Calculated properties

Compound; Symmetry; Method; Result
Ba₂IrPdGa₆; R3̄m; DFT (r2SCAN); "absorption of a small sphere in water (400 to 700 nm) 16 μm²/μm³; absorption of a small sphere in water (700 to 1350 nm) 5.2 μm²/μm³"
Ti₂NbPt₉; P4/mmm; DFT (r2SCAN); "field gradient Vzz (Ti) -0.34 ×10²¹ V/m²; field gradient's asymmetry (Ti) 0.00; quadrupole coupling size (Ti) 2.06 MHz; highest NQR line (Ti) 0.441 MHz; field gradient Vzz (Nb) 1.42 ×10²¹ V/m²; field gradient's asymmetry (Nb) 0.00"
CeYN₂; R3̄m; DFT (r2SCAN); formation energy -1.81 eV per atom
ScPd3Au4; Immm; DFT (r2SCAN); "absorption of a small sphere in water (400 to 700 nm) 14 μm²/μm³; absorption of a small sphere in water (700 to 1350 nm) 6.1 μm²/μm³"
WNi₄Pt₅; P4/mmm; DFT (r2SCAN); "nearest neighbours (Ni–Pt) 2.60 Å; nearest neighbours (W–W) 2.73 Å"
RhPdAs; F4̄3m; DFT (r2SCAN); "mean Bader basin volume (Rh) 17.1 Å³; mean Bader basin volume (Pd) 16.7 Å³; mean Bader basin volume (As) 14.2 Å³"
Sc₄SbSe₂; Cmcm; DFT (r2SCAN); "electrons per atom (filled shells, Se 4p) 4.7; band centre from the Fermi level (filled shells, Se 4p) -5.26 eV"
BaCaTiO₄; P2₁/m; DFT (r2SCAN); "nearest neighbours (Ti–O) 1.78 Å; nearest neighbours (Ca–O) 2.32 Å; nearest neighbours (Ba–O) 2.54 Å"
NbRuAu; Cmcm; DFT (r2SCAN); "shear modulus 61.6 GPa; Young's modulus 168 GPa; Poisson ratio 0.36; density 13.3 g/cm³; hydrostatic bulk modulus 205 GPa; universal anisotropy index 1.2"
La₃Rh₄Si₂; C2/m; DFT (r2SCAN); "electrons per atom (filled shells, Si 3p) 2.7; band centre from the Fermi level (filled shells, Si 3p) -3.29 eV"
C₁₂H₈Cl₃NO₂S; P1̄; r2SCAN+rVV10; "elastic constant (C24) -0.6 GPa; elastic constant (C25) 0.8 GPa; elastic constant (C26) -3.0 GPa; elastic constant (C34) 1.4 GPa; elastic constant (C35) -3.4 GPa; elastic constant (C36) -1.3 GPa"
Zr₂AuZn₂; C2/m; DFT (r2SCAN); "absorption of a small sphere in water (400 to 700 nm) 17 μm²/μm³; absorption of a small sphere in water (700 to 1350 nm) 5.2 μm²/μm³"
Pd₅InAs; P4/mmm; DFT (r2SCAN); "permittivity at 633 nm (ε1) -7.7; permittivity at 633 nm (ε2) 28"
CeI₂Br₂; C2/c; r2SCAN+rVV10; "field gradient Vzz (Br) 4.76 ×10²¹ V/m²; field gradient's asymmetry (Br) 0.53; quadrupole coupling size (Br) 35.5 MHz; highest NQR line (Br) 18.6 MHz"
Ta6Mo5Sb; Immm; DFT (r2SCAN); "electrons per atom (filled shells, Ta 5d) 3.9; band centre from the Fermi level (filled shells, Ta 5d) -2.31 eV; electrons per atom (filled shells, Mo 4d) 5.3; band centre from the Fermi level (filled shells, Mo 4d) -2.15 eV; electrons per atom (filled shells, Sb 5s) 1.4; band centre from the Fermi level (filled shells, Sb 5s) -11.10 eV"
TiNb₂Se₄S₂; R3m; r2SCAN+rVV10; volume 21.5 Å³ per atom